Computed values

Q: What does DFT-r2SCAN give for Mn on the Si site at the (114)[1-10] symmetric tilt grain boundary in C11b MoSi2 (most stable solute configuration, Γ = 1/0.81 atoms/nm²)?
A: The shortest Mn-Si distance from the solute is 2.21 Å, the shortest Mn-Mo distance from the solute is 2.58 Å, the Bader charge of solute Mn is 0.04 e, the local magnetic moment of the Mn solute from Hirshfeld analysis is 2.30 μB and the volume of the Voronoi polyhedron around the Mn solute is 12.7 Å^3.